DFT results

| formula | functional | remark | theoretical Tauc optical gap [eV] | refractive index at 633 nm |
|---|---|---|---|---|
| amorphous Hf$_{0.45}$Y$_{0.28}$Al$_{0.27}$O$_{1.72}$ | r2SCAN with HSE06's shift | a learned potential made the glass | 5.62 | 1.958 |